Simulation summary

α-cristobalite SiO<sub>2</sub>(101) with a single-silanol density of 4.9 nm⁻², band of the symmetric Si-Cl stretch of Cl bonded to Si (mixed with the motion of the slab's own bonds; skeletal bend at Si bonded to three Cl and O; one mode per cell) at the reacting site after the step O-H* + Si(nPr)Cl3 → O-SiCl3* + C3H8, 1.6 nm² supercell / r2SCAN+rVV10 (remark: the product may have lower forms; less sure, as it couples to atoms that were held) / proportion of the band due to the named motion: 60 %
Si(111) with each topmost Si atom capped by a single H, band of the skeletal bend at Mo bonded to Cl, two O and Si (mixed with the motion of the slab's own bonds; Mo-Cl stretch of Cl bonded to Mo; one mode per cell) at the reacting site after the step Si-H* + MoO2Cl2 → Si-MoO2Cl* + HCl, 1.2 nm² supercell / r2SCAN+rVV10 (remark: the product may have lower forms; less sure, as it couples to atoms that were held) / proportion of the band due to the named motion: 57 %
hydroxyl-terminated α-Al<sub>2</sub>O<sub>3</sub>(0001) (15.3 μ-OH/nm²), band of the rock of SiH3 bonded to O (mixed with the bend of OH bonded to two Al; the higher in wavenumber of 2 such; one mode per cell) at the reacting site after the step O-H* + SiH3(NSi2H6) → O-SiH3* + disilazane, 1.4 nm² supercell / r2SCAN+rVV10 (remark: the product may have lower forms) / proportion of the band due to the named motion: 73 %
bare beta-Si<sub>3</sub>N<sub>4</sub> (0001), band of the scissor of CH2 bonded to C and N (mixed with the umbrella of CH3 bonded to N; the lower in wavenumber of 2 such; one mode per cell) at the reacting site after the step Hf(NEtMe)4 → Hf(NEtMe)3* + NEtMe*, 1.5 nm² supercell / r2SCAN+rVV10 (remark: the product may have lower forms) / proportion of the band due to the named motion: 54 %